Ag₃Sn (I4/mmm, No. 139), neutral V_Sn center, supercell size: 32 atoms | DFT (PBEsol) | D(E) averaged from about 0.4 eV below to about 0.4 eV above EF 0.265 states/eV per atom
GdAuCu4 (F-43m) | OFR2 | D(E) averaged from about 0.4 eV below to about 0.4 eV above EF 0.487 states/eV per atom | spin polarisation in the vicinity of the Fermi level -8.55 % | maximum atom-resolved spin moment 6.689 μB
CsCl-type MnRh, Ni_Rh center, 1 of 16 replaced | DFT (PBEsol) | D(E) averaged from about 0.4 eV below to about 0.4 eV above EF 0.768 states/eV per atom | spin polarisation in the vicinity of the Fermi level 62.25 % | total spin magnetic moment of the cell 65.53 μB | maximum atom-resolved spin moment 3.461 μB
Ca₄Mg₃ (R3̄, No. 148) | DFT (LDA) | D(E) averaged from about 0.4 eV below to about 0.4 eV above EF 0.928 states/eV per atom
HfTiGe (P31m, No. 157), neutral V_Ge center (next to 6 Hf and 3 Ti), supercell size: 27 atoms | DFT (PBEsol) | D(E) averaged from about 0.4 eV below to about 0.4 eV above EF 0.743 states/eV per atom
AgCu₃Al₁₂ (Fmmm, No. 69) | hybrid DFT (HSE06) | D(E) averaged from about 0.4 eV below to about 0.4 eV above EF 0.249 states/eV per atom
BaBi2 (I41/amd) | DFT (r2SCAN) | D(E) averaged from about 0.4 eV below to about 0.4 eV above EF 0.484 states/eV per atom
Mg3Y3PtSi2 (P-62m), neutral Y-on-Mg antisite, 27-atom cell | OFR2 | D(E) averaged from about 0.4 eV below to about 0.4 eV above EF 0.377 states/eV per atom
Zr₃FeAl₃Si₂ (P6̄2m, No. 189), Hf_Zr center, 11.1% Hf doping | DFT (r2SCAN) | D(E) averaged from about 0.4 eV below to about 0.4 eV above EF 0.592 states/eV per atom
Sn2S3Te (P3m1), Ge substituting for Sn (next to 3 S and 3 Te), 1 in 8 | mBEEF | D(E) averaged from about 0.4 eV below to about 0.4 eV above EF 0.241 states/eV per atom
GeSi₈C (Imm2, No. 44), As_Si center (site 5 of 8), 1 of 40 replaced | DFT (r2SCAN) | D(E) averaged from about 0.4 eV below to about 0.4 eV above EF 0.128 states/eV per atom
TaMoSe₂Te₂ (P3m1, No. 156), As_Te center (site 1 of 4), 1 of 12 replaced | hybrid DFT (HSE06) | D(E) averaged from about 0.4 eV below to about 0.4 eV above EF 0.299 states/eV per atom | spin polarisation in the vicinity of the Fermi level -23.60 %